Simulation summary

Within LDA, MnRh [Pm3̄m, cubic] is found to have a net magnetic moment of 1.99 μB/atom.
MoCoIr2 [P4/mmm] was studied in rVV10, where its density of states within about 0.4 eV of the Fermi level equals 0.988 states/eV per atom.
FeNi₅ [Cmmm, orthorhombic] was studied in GGA-PBEsol, where its calculated band gap equals 0.00 eV.
Rh₆IrPt [P4/nmm, tetragonal] (2/2 superlattice) was studied in LDA, where its density of states within about 0.4 eV of the Fermi level equals 1.421 states/eV per atom.
ZrVPt4Ga2 [P-6m2] (1 + 1 superlattice) was studied in HSE03, where its density of states within about 0.4 eV of the Fermi level equals 0.338 states/eV per atom.
Ca₆SnGeO₂ [P4/mmm, tetragonal] (1/1 superlattice) was studied in SevenNet-l3i5+D3(BJ) (machine-learned potential), where its volume equals 21.3 Å³/atom.
TaNbNi3 [P4mm] (1 + 1 superlattice) was studied in GGA-PBEsol, where its density of states within about 0.4 eV of the Fermi level equals 0.605 states/eV per atom.
Sr₂AlInSn₃ [C2/m, monoclinic] (2/2 superlattice) was studied in SevenNet-l3i5 (machine-learned potential), where its volume equals 29.6 Å³/atom.